Computed values

Crystal & Symmetry & Case & Theory & Remark & Result \\
\hline
amorphous oxide of In and Zn in the atomic ratio 5:1 & - & In atom (neighbours O at 2.10, 2.15, 2.20 and 2.20 Å; H at 1.82 Å; nearest metal Zn at 3.28 Å; 1.82 Å from the defect) at an O vacancy holding two H (charge 0; as two H on metals; the missing O was bonded to 3 In; nearest metals In at 1.8 Å, In at 2.3 Å, In at 2.4 Å, In at 3.1 Å and In at 3.3 Å) & r²SCAN & such values missed their lab check, which had only other elements; a learned potential made the glass & ¹¹⁵In NMR quadrupolar coupling parameter C_Q 258 MHz; quadrupole asymmetry parameter η 0.56 \\
hexagonal vanadium aluminum carbide & No. 194 & vacancy-mediated migration of molybdenum, replacing aluminum, with an aluminum-site vacancy as its partner & RPBE on r2SCAN geometries & not checked against measurements; activation energies built on it missed their lab check & in-plane migration barrier, (001) plane 1.17 eV; energy of the highest solute–vacancy exchange transition state above the lowest-energy solute–vacancy pair 1.17 eV \\
amorphous oxide with a metal composition of In:Ga:Zn = 1:1:2 & - & O atom (bonded to 2 In and 2 Zn; 3.67 Å from the defect) at interstitial H (charge -1; as a hydroxyl; nearest metals Zn at 2.2 Å, In at 2.4 Å, Zn at 2.4 Å, Zn at 2.7 Å and Zn at 3.0 Å) & r²SCAN & such values missed their lab check; a learned potential made the glass; it may ionize in a larger cell; metals trap two of the electrons, and in HSE06 such forms are almost never as stable as charge +1; the sign means little, as η is near 1 & C_Q (e²qQ/h) of ¹⁷O 2.69 MHz; quadrupole asymmetry parameter η 1 \\
wurtzite-phase ZnO in which selenium occupies 8.33% of the anion positions & - & supercell of Zn₄₈O₄₄Se₄, σ_ij = 0 for all components & HSE06 on r2SCAN+rVV10 geometries & this method missed its lab check & calculated energy gap (counting any defect levels) 2.28 eV \\
rutile TiO2 with 1 Nd for Ti and 1 interstitial H in 16 formula units & - & lowest arrangement found, stress-free, space group P1, the ideal rutile cell's axes a ≤ b, single domain at 0 K and fixed strain & r2SCAN+rVV10 with PBEsol's Born charges and ε∞ & this method missed its lab check; the rutile cell is partly reconstructed; the rutile cell can't hold a distortion that may lower it; the cell is polar, so this may be a frozen ferroelectric's response; undoped rutile TiO2 comes out much too soft & lowest principal value of the static dielectric constant κ 101; middle principal value of the diagonalised static permittivity tensor 153; static relative permittivity ε_r (maximum principal value) 200 \\
gaseous dmae & - & name: 2-dimethylaminoethoxyl radical & G0W0@ωB97X-D3(BJ)//ωB97X-D3(BJ) & not checked against measurements & electron binding energy of occupied level 19, numbered downward from the highest with degenerate levels taken together 21.0 eV; electron binding energy of occupied level 20, numbered downward from the highest with degenerate levels taken together 23.4 eV; electron binding energy of occupied level 21, numbered downward from the highest with degenerate levels taken together 23.9 eV; electron binding energy of occupied level 22, numbered downward from the highest with degenerate levels taken together 28.9 eV; electron binding energy of occupied level 23, numbered downward from the highest with degenerate levels taken together 29.9 eV; electron binding energy of occupied level 24, numbered downward from the highest with degenerate levels taken together 31.2 eV \\
InAs (F-43m) with Pb on 3.12% of the In sites (5.6×10²⁰ cm⁻³) & - & periodic array of neutral dopants, at the undoped r2SCAN+rVV10 lattice, no spin-orbit coupling & TASK on r2SCAN geometries & not checked against measurements; its carriers are neither clearly free nor bound; the conduction band edge is ill-defined & doping-induced shift of the lowest majority-spin CBM sublevel -0.326 eV; fraction of the majority-spin conduction-band-edge spectral weight in the lowest of its split levels 66 %; energy shift upon doping of the second-lowest majority-spin level of the split conduction band minimum 0.373 eV; majority-spin spectral weight of the second-lowest split conduction-band-edge level 32 % \\
Ti(CH₃)₄···Al(CH₃)₂Cl product complex formed by gas-phase ligand exchange between Ti(CH₃)₃Cl and Al(CH₃)₃ & - & 2S+1 = 1 & ωB97M-V//ωB97X-D3(BJ) & not checked against measurements & ΔH_298 with respect to the isolated reactants -33.8 kJ mol⁻¹ \\
H_i defect in amorphous In-W-Zn oxide, cation ratio In:W:Zn = 3:1:2 & - & average of all samples & HISS + transition-state theory with r2SCAN prefactors & a learned potential made the glass; the activation energy is too high, to judge by measurements on In-Ga-Zn oxides & log10 of the defect diffusion coefficient in cm²/s at 100 °C, with the Fermi level at the CBM and trapping at charge -1 -29.0; log10 of the defect diffusion coefficient in cm²/s at 200 °C, with the Fermi level at the CBM and trapping at charge -1 -23.1; log10 of the defect diffusion coefficient in cm²/s at 300 °C, with the Fermi level at the CBM and trapping at charge -1 -19.2; log10 of the defect diffusion coefficient in cm²/s at 400 °C, with the Fermi level at the CBM and trapping at charge -1 -16.5 \\
amorphous TiSi2O6 & - & reaction Ti-O + NH3 → Ti-NH2 + H-O of one molecule with one Ti-O bond, at one 1.93 Å bond picked as typical, with the attacked Ti bonded to 5 O, and the leaving O to 3 Ti at angles of 92° and 128° to the bond & rev-vdW-DF2 on r2SCAN+rVV10 geometries & the same calculation in r2SCAN+rVV10 missed its lab check on reaction energies; a learned potential made the glass; other bonds change too; the search is unsure in glasses with a metal & product-state energy with the free molecule plus empty glass as the zero of energy (negative = more stable) 0.53 eV \\
amorphous In-Zn oxide (In:Zn = 1:3) & - & Zn atom (bonded to 4 O; 3.66 Å from the defect) at interstitial H (charge +1; as a hydroxyl; nearest metals Zn at 2.2 Å, Zn at 2.3 Å, Zn at 2.5 Å, Zn at 2.7 Å and Zn at 2.7 Å) & r²SCAN & such values missed their lab check; a learned potential made the glass & ⁶⁷Zn NMR quadrupolar coupling parameter C_Q 23.0 MHz; quadrupole asymmetry parameter η 0.65 \\
hydroxylated α-Al₂O₃(0001) surface with 15.3 bridging OH groups per nm² & - & C atom (in C4H10AlO4; bonded to 3 H and C; one of 2 alike) of the adsorbed product of the step O-AlMe(OiPr)* + O3 → O-AlMe(OCMe2-OOOH)* (earlier: AlMe2(OiPr) monomer binds at O-H and loses Me as CH4), adsorbed at an areal density of 0.73/nm² & PBEsol ΔSCF on r2SCAN+rVV10 geometries & not checked against measurements; the product may have lower forms & C 1s core-level shift (CLS) referenced to the C atom with 3 H and one C as neighbors in an isolated AlMe2(OiPr) molecule -1.27 eV \\